First-principles data

Crystal  Symmetry  Case  Method  Remark  Result
ZrTiS2Se2  P2/m, no. 10  atomically thin sheet, number of layers: 1  rev-vdW-DF2  -  cleaving energy 0.34 J/m2
K2ScRuO6  Fm-3m  Sr substituting for K, 1 in 8  r²SCAN  -  cell parameter a 7.951 angstrom; ⟨dNN⟩ (dopant site, 12-fold coordination) 2.764 angstrom; volumetric strain based on volume per atom -0.032 %
VMo (110) surface  Fd-3m, no. 227  slab thickness = 12.9 Å  r²SCAN  -  surface energy per unit area 2.92 J/m2
TaW4Ge2Si8  I4/mmm, no. 139  Al replacing Si (site 2 of 4), 12.5% Al substitution  AM05  -  density of electronic states g(E) within roughly 0.4 eV on either side of the Fermi level 0.244 states/eV per atom
Pd8AuSn6  R-3  Pt substituting for Pd (12-fold site), 1 in 16  r2SCAN+SOC  -  density of electronic states g(E) within roughly 0.4 eV on either side of the Fermi level 0.377 states/eV per atom
antiperovskite Ca3SnO  Pm-3m, no. 221  P replacing Sn, substituted fraction x = 1/8  r2SCAN+D3(BJ)  doubtful  net spin magnetisation per cell 0.250 Bohr magnetons; largest local magnetic moment (spin contribution) 0.006 Bohr magnetons
CaPbMo2O8  I-4, no. 82  -  AM05  doubtful: it includes the strain energy of another functional's geometry  CaMoO4–PbMoO4 mixing energy (I41/a endmembers as reference) 8.908 meV/atom
SrTaIr (100) surface  P4/nmm, no. 129  slab thickness = 6.8 Å  r²SCAN  -  density of electronic states g(E) within roughly 0.2 eV on either side of the Fermi level 1.274 states/eV per atom